1. Ti6N2O (P-31m), (10-10) surface, 17.8 Å film: HISS work function 2.89 eV
2. Ag2SiTe3 (Imm2, No. 44), (010) surface, film thickness 6.5 Å: DFT-LDA surface energy 0.33 J/m2
3. LaYSbTe (R3m, No. 160), Sb-site Pb (Pb_Sb), 1/7 substitution: HSEsol density of states within about 0.4 eV of the Fermi level 0.347 states/eV per atom
4. CoPtNi3 (R3m, No. 160), (11-20) surface, film thickness 5.1 Å: DFT (PBEsol) magnetic moment 0.83 μB/atom
5. Fr2NiO2 (I4/mmm), Cl substituting for O, 1 in 10: HSE06 hybrid DFT calculated gap between filled and empty levels 2.544 eV, net spin moment of the cell 9 μB, largest spin moment on one atom 1.410 μB
6. Mg14InBi (P-6m2, No. 187): r²SCAN+SOC density of states within about 0.4 eV of the Fermi level 0.389 states/eV per atom
7. CrPd9Au2 (P4/mmm, No. 123): r2SCAN meta-GGA (remark: not the ground state) lattice constant a 3.930 Å, lattice constant c 11.85 Å
8. SrLa2InN (P4/mmm), neutral La-on-Sr antisite, 30-atom cell: HSE12 density of states within about 0.4 eV of the Fermi level 0.275 states/eV per atom
9. Cr2FeGaN (P4/mmm), neutral Fe vacancy, 30-atom cell, from the pure elements: r²SCAN+rVV10 formation energy -0.34 eV
10. L12-ordered Fe3Pt, Fe-site Ti (Ti_Fe), 1/24 substitution: r2SCAN meta-GGA (remark: doubtful) density of states within about 0.4 eV of the Fermi level 0.816 states/eV per atom, spin polarisation near the Fermi level -69.82 %, net spin moment of the cell 67.41 μB, largest spin moment on one atom 2.996 μB
11. BaYB12 (P4/mmm), neutral Y interstitial, 28-atom cell: WC density of states within about 0.4 eV of the Fermi level 0.154 states/eV per atom
12. ScCuGe (P-62m, No. 189), (10-10) surface, film thickness 5.6 Å: r2SCAN meta-GGA surface energy 1.83 J/m2
13. BaCaSn (Pnma, No. 62), (010) surface, film thickness 10.5 Å: HISS (remark: doubtful: it includes the strain energy of another functional's geometry) surface energy 0.66 J/m2
14. Li2SeI6 (R-3, No. 148): DFT-LDA electron effective mass 0.74 m_e
15. V7Ge (Pm-3, No. 200), Ge-site In (In_Ge), 1/4 substitution: r2SCAN meta-GGA substitution energy 1.96 eV
16. SrRhPF (P4/nmm, No. 129), Rh-site In (In_Rh), 1/8 substitution: DFT (PBEsol) substitution energy 2.62 eV